Simulation summary

According to LDA, Ca2AuO2I in R-3m (ε_biax = +1.5% in the (10-10) plane, all other strains zero) has an E(ε) − E(0) of 3.903 meV atom⁻¹ and an average in-plane normal stress (+ tensile, − compressive) of 2.099 GPa.
According to PBEsol, MgHgMn2Te4 in R3m (remark: not the ground state) has a total magnetic moment per atom of 1.25 Bohr magnetons per atom.
According to r2SCAN, the zirconium copper arsenide Zr2CuAs2 in P63/mmc has an elastic modulus C33 of 150.6 GPa, an elastic modulus C44 of 76.71 GPa, a ν (Hill average) of 0.315, a vL (polycrystal) of 5.309 km s⁻¹, a transverse sound velocity vt of the polycrystalline aggregate of 2.760 km s⁻¹ and a θD^el of 351.0 K.
According to PBEsol, the magnesium tin arsenide MgSn2As2 in Cmc21 has a formation energy from the elements of -0.14 eV/atom.
At the PBEsol level, the cesium uranium titanium telluride CsUTiTe5 in Pmma ((001) plane strained biaxially by +1.6%) shows a longest Ti bond length in the first coordination shell of 3.082 Å and an out-of-plane strain ε⊥ for the (001) orientation of -0.721 %.
According to optB86b-vdW, the vanadium cobalt silicide V5CoSi2 in P-4m2 has an electronic density of states near the Fermi level (within about 0.2 eV) of 0.801 states/eV per atom.
According to r2SCAN+rVV10, the barium iron tantalum oxide Ba3FeTa2O9 in P-3m1 ((0001) plane strained biaxially by +1.5%) (remark: doubtful: the cells may be in different spin or electronic states, so their differences needn't come from the stated change) has a max. atomic spin moment ms of 3.631 μB, an E(ε) − E(0) of -1.231 meV atom⁻¹ and an average in-plane normal stress (+ tensile, − compressive) of 3.126 GPa.
At the HSE06+D3(BJ) level, the titanium zirconium platinum sulfide TiZrPtS6 in P3m1 (at a pressure of 3 GPa) shows a computed Eg^dir of 0.716 eV.
According to evGW0@r2SCAN, the lanthanum silver oxide La3AgO6 in P2/m has a computed electronic band gap of 2.87 eV.
At the SevenNet-0 (machine-learned potential) level, intermetallic TbRu4Au in F-43m (remark: without LO-TO splitting) shows an ω_max(Γ) of 267 cm-1.
At the PBEsol level, intermetallic Na2Hg2CaBi2 in R-3m shows a volume of 29.3 Å^3/atom.
According to r2SCAN, the hafnium zirconium titanium oxide Hf4ZrTi3O4 in Cm ((010) plane strained biaxially by -1.6%) has an electronic density of states near the Fermi level (within about 0.4 eV) of 0.298 states/eV per atom and an average in-plane normal stress (+ tensile, − compressive) of -6.648 GPa.
According to LDA, InAl7N2P6 in Pmm2 (remark: doubtful: it includes the strain energy of another functional's geometry) has a formation energy from the elements of -0.60 eV/atom.
At the SevenNet-0 (machine-learned potential) level, the manganese nickel antimonide Mn2Ni9Sb in P4/mmm shows a bulk elastic modulus of 169 GPa.
According to PBEsol, intermetallic CoV in Pm-3m (uniaxial strain ε = +0.5% along [110]) has a density of 7.816 g/cm^3, a mean NN distance of 2.471 Å, a distance from vanadium to the closest atom in its first coordination shell of 2.471 Å, a longest V bond length in the first coordination shell of 2.479 Å and a mean transverse normal strain of -0.182 %.
According to PBEsol, intermetallic Co4Pt5Cd in P4/mmm has a formation energy from the elements of -0.09 eV/atom.
According to PBEsol, the indium lead magnesium chloride In2PbMgCl6 in R-3 has a formation energy from the elements of -1.22 eV/atom.
At the HSE06 level, Hg2Cd4S3Se3 in P3m1 shows a volume of 27.4 Å^3/atom.
According to HSE06+D3, LaH2Br in R-3m (+0.75% shear strain between [11-20] and [0001]) has a computed electronic band gap of 3.19 eV.
According to r2SCAN, the zirconium molybdenum silicide Zr2MoSi2 in P4/mbm (+1.8% [110]/[001] shear strain) has a mean NN distance of 2.559 Å, a distance from silicon to the closest atom in its first coordination shell of 2.417 Å and a longest Si bond length in the first coordination shell of 2.817 Å.
According to GAM, the copper cadmium scandium telluride CuCd2ScTe4 in I-42m has a volume of 35.7 Å^3/atom.
At the GFN1-xTB (tight binding) level, SiGe in R3m shows a total energy with respect to the P4322-ordered phase of 4.329 meV atom⁻¹.
According to rev-vdW-DF2, carbon suboxide in Cmce has a volume of 14.8 Å^3/atom.
According to optB86b-vdW, BaCoC2O6 in R-3m (no spin) (remark: doubtful: it includes the strain energy of another functional's geometry) has a relative energy (reference: run with ferromagnetic initial moments) of 602.1 meV per Co atom.